Simulation summary

Calculations on a free-standing 2D crystal of ordered SnS$_{0.5}$Se$_{1.5}$ (on the lattice of Mo2SSe3) with RPBE (remark: doubtful) yield a work function of 5.41 eV.
With DFT-PBEsol, we obtain for a free-standing 2D crystal of SnNiBr$_{4}$ (on the lattice of CoNiBr4) (remark: doubtful) a work function of 5.23 eV.
Calculations on a free-standing 2D crystal of SnIn$_{2}$Se$_{4}$ with rev-vdW-DF2 yield a work function of 5.47 eV.
Calculations on a free-standing 2D crystal of TaPBr with rVV10 (remark: doubtful) yield a work function of 4.06 eV.
Calculations on a free-standing 2D crystal of GeBiSbS$_{4}$ (+4% uniaxial strain in its plane, at right angles to a shortest lattice vector) with rev-vdW-DF2 (remark: doubtful) yield a work function of 6.32 eV.
Calculations on a free-standing 2D crystal of VSSe with DFT-PBE (remark: doubtful) yield a work function of 4.92 eV.
With DFT-HSE06, we obtain for a free-standing 2D crystal of MgSiS$_{3}$ (remark: doubtful: this k-mesh is coarse for a metal) a work function of 4.69 eV.
With DFT-r2SCAN, we obtain for a sheet of TaSnTe4 a work function of 5.09 eV.
With vdW-DF-C09, we obtain for a free-standing 2D crystal of SrSbSe$_{2}$Br a work function of 4.76 eV.
Calculations on a free-standing 2D crystal of HfTiZr$_{2}$Te$_{8}$ with DFT-PBEsol yield a work function of 4.95 eV.
Calculations on a free-standing 2D crystal of Hf$_{2}$VSe$_{6}$ (-2.4% biaxial strain in its plane) with WC yield a work function of 5.28 eV.
With revPBE, we obtain for a free-standing 2D crystal of HfZrNbSe$_{6}$ (+1.5% biaxial strain in its plane) a work function of 5.05 eV.